Calculated properties

| Formula | Method | Remark | Result |
|---|---|---|---|
| single Hf atom on unsupported 1H-phase MoTe₂ monolayer with one substitutional O at an upper-face Te site | rev-vdW-DF2 on r2SCAN+rVV10 geometries | not checked against measurements; the top is a crossing of two electronic states; the atom pulls one of the sheet's from its place; from below, a trap on the path costs more to leave; assumes that the spin changes freely | out-of-plane diffusion barrier across the sheet from the top side, from the landing site 3.95 eV; penetration barrier from below, relative to the landing site 0.11 eV |
| single V atom on unsupported 1H-phase WSe₂ monolayer with one substitutional O at an upper-face Se site | r2SCAN+rVV10 | not checked against measurements; the path crosses beside the opening; from below, a trap on the path costs more to leave; assumes that the spin changes freely | out-of-plane diffusion barrier across the sheet from the top side, from the landing site 1.83 eV; penetration barrier from below, relative to the landing site 1.43 eV |
| one Ca atom on a free-standing octahedral (1T) HfS₂ monolayer missing one S atom from its upper face | rev-vdW-DF2 on r2SCAN+rVV10 geometries | not checked against measurements; assumes that the spin changes freely | out-of-plane diffusion barrier across the sheet from the top side, from the landing site 2.78 eV; penetration barrier from below, relative to the landing site 2.63 eV |
| one S atom on free-standing monolayer 1H-MoS2 with O in place of one S of the upper face | rev-vdW-DF2 on r2SCAN+rVV10 geometries | r2SCAN+rVV10 missed the one such barrier measured; bonds of the sheet break open; the guest pulls one of the sheet's atoms from its place; the atom probably desorbs more easily than it passes; changing places with one of the sheet's atoms may be far easier; partly strain, at r2SCAN+rVV10's lattice constant | above-to-below crossing barrier from the landing site 5.01 eV; barrier to pass through the sheet from where it lands, from below 5.00 eV |
| one P guest atom on free-standing monolayer h-BN containing a four-atom pore (one N site and its three neighbours) with 6 rim O substituents | rev-vdW-DF2 on r2SCAN+rVV10 geometries | r2SCAN+rVV10 missed the one such barrier measured; the atom probably desorbs more easily than it passes; assumes that the spin changes freely; partly strain, at r2SCAN+rVV10's lattice constant | activation barrier for migration from the landing site through the 2D layer 1.82 eV |
| single Br atom interacting with a perfect free-standing monolayer of 1H-WSe₂ | r2SCAN+rVV10 | r2SCAN+rVV10 missed the one such barrier measured; bonds of the sheet break open; new bonds form within the sheet; the atom probably desorbs more easily than it passes | activation barrier for migration from the landing site through the 2D layer 7.82 eV |
| one Cr atom on free-standing pristine monolayer 1H-WSe2, at 2% biaxial tension | r2SCAN+rVV10 | not checked against measurements; assumes that the spin changes freely | ΔE‡ for passage through the sheet, relative to the landing site 1.46 eV |
| single Br atom on free-standing nanoporous graphene (one hexagon of six C atoms removed, 6 pore-edge atoms substituted by N) | rev-vdW-DF2 on r2SCAN+rVV10 geometries | r2SCAN+rVV10 missed the one such barrier measured; partly strain, at r2SCAN+rVV10's lattice constant | activation barrier for migration from the landing site through the 2D layer 0.38 eV; transition-state energy for permeation relative to the free atom -0.24 eV; energy relative to ½ Br₂ at the transition state for passing through 1.00 eV; energy relative to an adatom on the pristine sheet, at the transition state for passing through 0.62 eV |
| one C atom on free-standing pristine graphene | RPBE-D3(0) on r2SCAN+rVV10 geometries | r2SCAN+rVV10 missed the one such barrier measured; bonds of the sheet break open; the atom probably desorbs more easily than it passes; changing places with one of the sheet's atoms may be far easier; changing places with one of the sheet's atoms is probably far easier; partly strain, at r2SCAN+rVV10's lattice constant | activation barrier for migration from the landing site through the 2D layer 2.64 eV |
| free-standing defect-free H-phase WSe₂ monolayer with one Ti adatom, at 4% biaxial tensile strain | rev-vdW-DF2 on r2SCAN+rVV10 geometries | not checked against measurements; may not be converged; a trap on the path costs more to leave; assumes that the spin changes freely; this method shows no barrier at that structure | ΔE‡ for passage through the sheet, relative to the landing site -0.16 eV |
| one V atom on a free-standing octahedral (1T) PtS₂ monolayer missing one S atom from the upper face and a nearest S atom from the lower face | RPBE on r2SCAN+rVV10 geometries | not checked against measurements; may not be converged; the empty opening is metastable; a trap on the path costs more to leave | ΔE‡ for passage through the sheet, relative to the landing site 0.41 eV |
| one Zn atom on free-standing monolayer 1T-TiS2 with one S vacancy in the upper face | rev-vdW-DF2 on r2SCAN+rVV10 geometries | not checked against measurements; assumes that the spin changes freely | out-of-plane diffusion barrier across the sheet from the top side, from the landing site 1.84 eV; penetration barrier from below, relative to the landing site 1.28 eV |